[DFT-PBEsol] TaRuCoNi (F-43m): density of states within about 0.2 eV of the Fermi level = 1.020 states/eV per atom, mean Fermi velocity = 1.705 10⁵ m/s, largest spin moment on one atom = 1.660 μB
[DFT-r2SCAN] Sc2V2PtCu (P4/mmm): density of states within about 0.2 eV of the Fermi level = 0.834 states/eV per atom
[DFT-r2SCAN] LaTi₂BiO₆ (R32, No. 155), biaxially strained by +1.6% in the (0001) plane: density of states within about 0.2 eV of the Fermi level = 0.338 states/eV per atom
[MS2] Ru₂CoNiAl₄ (R3̄m, No. 166): density of states within about 0.2 eV of the Fermi level = 0.194 states/eV per atom
[PBE+D3] hcp Au (P63/mmc), +0.8% biaxial strain in the (11-20) plane (remark: doubtful): density of states within about 0.2 eV of the Fermi level = 0.307 states/eV per atom, energy relative to the unstrained cell = -0.657 meV/atom
[DFT-PBE] WNb (P21/m): density of states within about 0.2 eV of the Fermi level = 0.623 states/eV per atom, mean Fermi velocity = 6.499 10⁵ m/s
[DFT (LDA)] FeBC (P6̄m2, No. 187): density of states within about 0.2 eV of the Fermi level = 0.413 states/eV per atom, mean Fermi velocity = 3.543 10⁵ m/s, spin polarisation near the Fermi level = -66.36 %, largest spin moment on one atom = 2.553 μB
[DFT-PBEsol] InBSb₂ (R3m, No. 160): density of states within about 0.2 eV of the Fermi level = 0.224 states/eV per atom, mean Fermi velocity = 4.495 10⁵ m/s
[DFT-PBEsol] Pt₂Pd₂GeSi₃ (Pm, No. 6): density of states within about 0.2 eV of the Fermi level = 0.260 states/eV per atom
[DFT-PBEsol] Ni2In-type Mn₂Sn (remark: doubtful): density of states within about 0.2 eV of the Fermi level = 0.746 states/eV per atom, Drude plasma energy (in the basal plane) = 4.124 eV
[DFT-PBEsol] Nb₂SeTe₃, nanosheet: density of states within about 0.2 eV of the Fermi level = 0.913 states/eV per atom
[DFT-PBEsol] KCo₂SbAs (I4mm, No. 107), uniaxial strain ε = -0.75% along [001]: density of states within about 0.2 eV of the Fermi level = 0.445 states/eV per atom, energy relative to the unstrained cell = 0.155 meV/atom, uniaxial stress, positive in tension = -0.272 GPa